Computed values

Compound & Space group & Theory & Result \\
\hline
AuIn2S3Cl & R-3m & r2SCAN & mean Au Bader volume 24.8 Å3; mean In Bader volume 15.5 Å3; mean S Bader volume 26.0 Å3; mean Cl Bader volume 28.9 Å3 \\
BiSc(BO$_3$)$_2$ & R$\bar{3}$ & r2SCAN & mean Bi Bader volume 17.4 Å3; mean Sc Bader volume 8.4 Å3; mean B Bader volume 1.6 Å3; mean O Bader volume 14.2 Å3 \\
LaUPu$_2$O$_8$ & Pmmm & r2SCAN+U & mean La Bader volume 17.1 Å3; mean U Bader volume 14.8 Å3; mean Pu Bader volume 15.6 Å3; mean O Bader volume 12.5 Å3 \\
K$_2$NaFeO$_3$ & Cmme & r2SCAN+U & mean K Bader volume 19.9 Å3; mean Na Bader volume 8.9 Å3; mean Fe Bader volume 9.8 Å3; mean O Bader volume 18.5 Å3 \\
Y$_2$GaSb & Cmcm & r2SCAN+rVV10 & mean Y Bader volume 17.4 Å3; mean Ga Bader volume 31.1 Å3; mean Sb Bader volume 41.5 Å3 \\
CaAu$_8$Al$_2$ & C2/m & r2SCAN & mean Ca Bader volume 13.2 Å3; mean Au Bader volume 22.0 Å3; mean Al Bader volume 6.8 Å3 \\
Ca$_2$Ru$_7$O$_{18}$ & P$\bar{1}$ & r2SCAN & mean Ca Bader volume 13.3 Å3; mean Ru Bader volume 10.2 Å3; mean O Bader volume 11.8 Å3 \\
Sr$_2$Pd$_2$Ga$_3$ & C2/m & r2SCAN & mean Sr Bader volume 20.4 Å3; mean Pd Bader volume 24.3 Å3; mean Ga Bader volume 21.7 Å3 \\
Ca$_3$Ni$_6$PtB$_2$ & R$\bar{3}$m & r2SCAN & mean Ca Bader volume 12.5 Å3; mean Ni Bader volume 14.2 Å3; mean Pt Bader volume 24.5 Å3; mean B Bader volume 8.0 Å3 \\
RbNaCuF$_6$ & Ima2 & r2SCAN & mean Rb Bader volume 26.0 Å3; mean Na Bader volume 8.3 Å3; mean Cu Bader volume 6.5 Å3; mean F Bader volume 15.3 Å3 \\
Mg3Ag2Ga4 & C2/m & r2SCAN & mean Mg Bader volume 6.8 Å3; mean Ag Bader volume 27.0 Å3; mean Ga Bader volume 22.9 Å3 \\
Ba$_3$Sn$_2$P$_4$ & P2$_1$/c & r2SCAN+rVV10 & mean Ba Bader volume 28.5 Å3; mean Sn Bader volume 24.8 Å3; mean P Bader volume 35.6 Å3 \\